DFT results

formula; symmetry; case; method; remark; result
ZrTi₂Sn₂Se₁₀; -; neutral Va_Ti center in a sheet, 30-atom host supercell; r2SCAN meta-GGA; -; thickness d from the bottommost to the topmost atom 3.743 angstrom
ScMoC₂(112̄0); P6₃/mmc; t_film = 7.8 Å; GGA-PBEsol; -; vacuum work function 3.70 eV
Ti₄VCrN₆; C2/m; neutral Cr_Ti center (site 2 of 2), 24-atom host supercell; r2SCAN meta-GGA; doubtful; "density of states N(E) averaged over approximately E_F ± 0.4 eV 0.365 states/eV per atom; spin polarization ratio near the Fermi energy -7.68 %; net magnetic moment of the simulation cell (spin only) 6.819 μ_B; largest atomic spin magnetic moment 2.395 μ_B"
NbRhNi₂(001); Pmmn; t_film = 9.2 Å; r2SCAN+rVV10; -; γ_surf 3.02 J/m²
YRuZn₄; F4̄3m; neutral Va_Y center, 24-atom host supercell; GGA-PBEsol; -; density of states N(E) averaged over approximately E_F ± 0.4 eV 0.742 states/eV per atom
In₂Ge₂O₇; Fd3̄m; Rh_In center, 1/8 substitution; HSE06 hybrid DFT; -; substitutional energy 3.31 eV
Ba₂CdAsBi(110); Cmc2₁; t_film = 4.6 Å; HISS; -; electron affinity (EA) 1.84 eV
TiAuZn₂; -; slab cut parallel to the (110) plane, ~9 Å thick, outermost Zn replaced by Ag; HSEsol; -; theoretical electronic band gap 0.00 eV